Calculated properties

LDA gives Nb₂Sn [I4/mmm] a near-Fermi-level density of states (DOS, window half-width ≈ 0.2 eV) of 0.487 states/eV per atom and a ⟨vF⟩ of 4.511 10⁵ m/s.
PBEsol gives a (100)-oriented surface of As₂PdZr [P4/nmm] (3.9 Å film) (remark: doubtful) a near-Fermi-level density of states (DOS, window half-width ≈ 0.2 eV) of 0.390 states/eV per atom.
PBEsol predicts that the (10-10) surface of FeGa2Al6 [P-62m] (6.1 Å film) has a near-Fermi-level density of states (DOS, window half-width ≈ 0.2 eV) of 0.556 states/eV per atom, a spin polarization around the Fermi energy of -24.90 % and a largest on-site spin moment of 0.906 μB.
rMS-RPBEl predicts that AgGe₂La₂Pd [P6̄m2] has a near-Fermi-level density of states (DOS, window half-width ≈ 0.2 eV) of 0.593 states/eV per atom.
HISS predicts that the (010) surface of RuIrCo3 [Imm2] (5.3 Å film) has a near-Fermi-level density of states (DOS, window half-width ≈ 0.2 eV) of 0.323 states/eV per atom, a spin polarization around the Fermi energy of -22.23 % and a largest on-site spin moment of 2.249 μB.
r²SCAN+SOC gives the (110) surface of Ti5Se4 [I4/m] (13.6 Å film) a near-Fermi-level density of states (DOS, window half-width ≈ 0.2 eV) of 0.667 states/eV per atom.
r2SCAN gives a (100)-oriented surface of FeHfP [Pnma] (6.2 Å film) a near-Fermi-level density of states (DOS, window half-width ≈ 0.2 eV) of 0.711 states/eV per atom.
MVS predicts that a (111) film of Mg3Ga (about 12 Å thick) (remark: doubtful) has a near-Fermi-level density of states (DOS, window half-width ≈ 0.2 eV) of 0.316 states/eV per atom.
BLYP gives the (001) surface of SrAuSn2 [Cmcm] (9.3 Å film) a near-Fermi-level density of states (DOS, window half-width ≈ 0.2 eV) of 0.495 states/eV per atom.
PBEsol gives Fe₅PdPt₄ [P4/mmm] a near-Fermi-level density of states (DOS, window half-width ≈ 0.2 eV) of 0.645 states/eV per atom, a spin polarization around the Fermi energy of -38.65 % and a largest on-site spin moment of 2.934 μB.
MS1 predicts that a (100)-oriented surface of PdTa [P4/nmm] (8.2 Å film) has a near-Fermi-level density of states (DOS, window half-width ≈ 0.2 eV) of 1.075 states/eV per atom.
HSE06 gives InTi₂ [P6₃/mmc] a near-Fermi-level density of states (DOS, window half-width ≈ 0.2 eV) of 0.729 states/eV per atom.